Simulation summary

formula; symmetry; case; theory; remark; result; measured
RhTi2; Cmcm; -; HSE06 hybrid DFT; -; calculated band gap 0.0 eV; RhTi2 (phase not stated): band gap 0 eV (a metal, no gap)
WRu3; I4/mmm; -; r2SCAN+SOC; -; calculated band gap 0.0 eV; -
NiPt3Co2; P-3m1; (0001) facet, film thickness 6.4 Å; PBEsol+DMFT; -; "largest persistent d-electron local moment in the paramagnet 1.759 μB; maximum equal-time d-shell moment 1.973 μB"; -
ZrHf3O; P1; C dopant on an O site (next to 5 Hf and 1 Zr), 1/6 substitution; DFT (PBEsol); -; ΔE_sub 3.7 eV; -
SnScBa2O6; Fm-3m; Bi dopant on a Sn site, 1/4 substitution; DFT (PBEsol); -; density of electronic states g(E) within roughly 0.4 eV on either side of the Fermi level 0.647 states/eV per atom; -
Al2Zn2Mg; I4/mmm; (100) facet, film thickness 9.7 Å; DFT (PBEsol); -; specific surface energy 1.1 J/m2; -
ilmenite-type SnZnO3; R-3; (10-11) facet, film thickness 17.5 Å; SevenNet-l3i5 (machine-learned potential); -; specific surface energy 1.5 J/m2; -
Mg2Ag3In; P-3m1; (10-10) surface, 12.2 Å film; DFT (PBEsol); -; calculated band gap 0.0 eV; -
Si8CGe7; Cm; -; DFT (PBEsol); -; density of electronic states g(E) within roughly 0.4 eV on either side of the Fermi level 0.093 states/eV per atom; -
Ir3Ru; P6_3/mmc; -; DFT (PBEsol); -; average volume per atom 14 Å3/atom; -
Zn4Cu5Ag; P4/mmm; (101) facet, film thickness 11.4 Å; HSE06 hybrid DFT; doubtful: the k-mesh, or the interpolation on it, may be too coarse; density of electronic states g(E) within roughly 0.2 eV on either side of the Fermi level 0.235 states/eV per atom; -
TaV2N3; R32; -; PET-MAD-S 1.6 (machine-learned potential); -; E_form -1.4 eV/atom; -
SnFe3Ge; R-3m; (10-11) facet, film thickness 12.7 Å; r2SCAN meta-GGA; -; "density of electronic states g(E) within roughly 0.2 eV on either side of the Fermi level 0.535 states/eV per atom; spin polarisation in the vicinity of the Fermi level -17.95 %; largest local magnetic moment (spin contribution) 2.963 μB"; -
pyrochlore Ti2Gd2O7; -; F dopant on an O site (next to 4 Gd), 1/28 substitution; SevenNet-l3i5 (machine-learned potential); -; ΔE_sub 0.5 eV; -
Au2Cs3Br; P4/mmm; (110) facet, film thickness 11.9 Å; vdW-DF2; doubtful: it includes the strain energy of another functional's geometry; specific surface energy 0.2 J/m2; -
high-temperature BaSiO3; -; Sn dopant on a Si site, 1/8 substitution; AM05; doubtful: it includes the strain energy of another functional's geometry; ΔE_sub 4.9 eV; -
Cu3AgTi2; P3m1; -; r2SCAN meta-GGA; -; "lattice constant a 2.722 angstrom; unit-cell edge length c 13.37 angstrom"; -
AlGaS3; Pnma; neutral Al-on-Ga antisite defect, 40-atom supercell, elemental reference states; DFT (PBEsol); -; E_f -0.9 eV; -
AgAu; P-3m1; -; MACE-MPA-0 (machine-learned potential); -; average volume per atom 18 Å3/atom; -
VW3S4Se4; P3m1; -; r2SCAN meta-GGA; -; "density of electronic states g(E) within roughly 0.4 eV on either side of the Fermi level 0.105 states/eV per atom; spin polarisation in the vicinity of the Fermi level -41.65 %; largest local magnetic moment (spin contribution) 0.962 μB"; -
ordered TaSe0.75S1.25; Cm; -; DFT-LDA; -; calculated band gap 0.0 eV; -
Ni4Ti3; R-3; Pb dopant on a Ti site, 1/12 substitution; r2SCAN meta-GGA; doubtful: the cells may differ in a second way, such as a distortion that only some of them made, so their differences needn't come from the stated change; "unit-cell edge length c 4.986 angstrom; average distance from the dopant site to its 10 nearest neighbors 2.802 angstrom; per-atom volume change ΔV/V0 2.055 %"; -
AlZnAgTe3; P1; -; r2SCAN meta-GGA; -; calculated band gap 1.1 eV; -
Ti2Pt3Pd3; P63/mmc; -; BEEF-vdW; -; density of electronic states g(E) within roughly 0.4 eV on either side of the Fermi level 0.426 states/eV per atom; -
NiNaAsO4; R-3; Mo dopant on an As site, 1/6 substitution; r2SCAN+rVV10; -; "total magnetization of the cell 11 μB; largest local magnetic moment (spin contribution) 1.679 μB"; -
2H-AlP; -; (11-20) facet, film thickness 3.9 Å; DFT (PBEsol); -; specific surface energy 0.8 J/m2; -
GaFrS2; C2/c; (001) facet, film thickness 5.4 Å; DFT (PBEsol); -; CBM depth below vacuum 2.1 eV; -
ordered PbSnSe0.5STe0.5; Amm2; -; TASK; -; electron band mass 0.25 m0; -
Tl2CaO4; Cmcm; neutral vacant Tl site, 42-atom host supercell; MS0; doubtful: the moment doesn't fit the electron count, so bands are partly filled on this k-mesh; "total magnetization of the cell 2.556 μB; largest local magnetic moment (spin contribution) 0.670 μB"; -
ordered HgS0.4Te0.6; I-4m2; (100) facet, film thickness 8.9 Å; HSEsol; doubtful: the cells may differ in a second way, such as a distortion that only some of them made, so their differences needn't come from the stated change; CBM depth below vacuum 4.5 eV; -
tetradymite-type Bi2Se2Te; -; P dopant on a Se site, 1/14 substitution; HSEsol; -; largest local magnetic moment (spin contribution) 0.084 μB; -
Rb5KBr6; Cm; -; r2SCAN+D4; -; "mean high-frequency relative permittivity 2.430; mean long-wavelength refractive index 1.559"; -